Computed values

DFT-PBEsol gives tetragonal AgAu2TlTiS4 in No. 111 a hole conductivity effective mass (directional harmonic mean) of 0.463 mₑ, an arithmetic mean of the Voigt and Reuss shear moduli of 9.02 GPa, an E_VRH of 25.55 GPa, a maximum phonon frequency at Γ (simulation cell) of 394.5 cm^-1, a Voigt-Reuss-Hill Poisson ratio ν_VRH of 0.417 and a polycrystalline P-wave velocity of 3.062 km/s.
DFT-PBEsol gives tetragonal NbZrGe2As2 in No. 99 a ρ of 7.591 g/cm^3, a mean distance to the closest neighbouring atom of 2.677 Å, a lattice parameter a of 3.597 Å, a lattice constant c of 8.103 Å and an average distance from the Nb site to its 9 nearest neighbors of 2.743 Å.
DFT-PBEsol predicts that cubic FeGaSn in No. 216 (remark: not the ground state; doubtful) has a bulk elastic modulus of 120 GPa.
DFT-PBEsol gives BaAu2Al3 in P6/mmm (remark: without LO-TO splitting) a highest Γ-point phonon frequency of 300 cm^-1.
DFT-r2SCAN predicts that AuCuSb2 in Amm2 has a D(E) averaged from about 0.2 eV below to about 0.2 eV above EF of 0.314 states/eV per atom, a mean magnitude of the group velocity on the Fermi surface of 8.139 10⁵ m/s, a ħω_p (directional average) of 5.675 eV and a ρ × λ (directional average) of 16.03 10⁻¹⁶ Ω m².
DFT-r2SCAN predicts that orthorhombic Hf2ZrTaSi2 in No. 42 has a theoretical electronic band gap of 0.00 eV.
vdW-DF-cx gives monoclinic HfZrPtTe5S in No. 8 (remark: doubtful: it includes the strain energy of another functional's geometry) an E_mix (ref. HfZrPtS6 and HfZrPtTe6, both Cm) of 35.87 meV atom⁻¹.
SCAN+rVV10 predicts that trigonal NaRhTe2 in No. 164 has an E_f of -0.69 eV atom⁻¹.
PBEsol+DMFT predicts that orthorhombic BaNiSO in No. 63 has a long-time d-shell moment in the paramagnet (maximum over sites) of 1.808 Bohr magnetons and a largest instantaneous d-electron local moment of 1.870 Bohr magnetons.
MS0 predicts that cubic Sr2AuAs in No. 225 has an average volume per atom of 27.8 A^3/atom.
PET-OMat-S (machine-learned potential) gives orthorhombic LuAlTa2O8 in No. 44 an arithmetic mean of the Voigt and Reuss shear moduli of 90.50 GPa, an E_VRH of 235.5 GPa, a Voigt-Reuss-Hill Poisson ratio ν_VRH of 0.301, a polycrystalline P-wave velocity of 6.251 km/s, an aggregate shear-wave velocity VS of 3.334 km/s and a Debye temperature from elastic constants of 487.6 K.
AM05 predicts that tetragonal LaAgMo2O8 in No. 82 has a theoretical lowest direct band-gap energy E_dir of 2.549 eV.